First-principles data

[r2SCAN+rVV10] Sr4CrSe5 (P21/m): maximum magnetic moment on an individual atom = 3.39 μB, μ_0M_s = 0.00 T, energy of the lowest non-ferromagnetic order relative to the ferromagnetic state = -20.7 meV per magnetic atom
[r2SCAN+U] monoclinic Co3AsO8 (C2/m): density = 5.10 g/cm3, decomposition energy ΔEd (compound minus competing phases) = 138 meV atom⁻¹
[DD-RSH-CAM with spin-orbit coupling] monoclinic Be4In3Al5S16 (Pm): theoretical band gap Eg = 3.21 eV
[DFT-r2SCAN] hexagonal Au4In3Sn3 (P-6m2): K0 = 77 GPa
[DFT-PBE] tetragonal tungsten(V) oxytrichloride (P4_2nm): theoretical band gap Eg = 0.66 eV
[DFT-r2SCAN] tetragonal Sr2NiO3Cl (P4/nmm): mean atomic volume = 15.3 Å³/atom
[DFT-HSE06] rhombohedral indium sesquitelluride (R3m): theoretical band gap Eg = 1.02 eV; vs experiment: In2Te3 (sphalerite, high-temperature, F-43m): band gap 1.0 eV (298 K, approximate)
[r2SCAN+U] monoclinic CsMnO2 (C2/c): maximum magnetic moment on an individual atom = 3.18 μB, μ_0M_s = 0.00 T, energy of the lowest non-ferromagnetic order relative to the ferromagnetic state = -39 meV per magnetic atom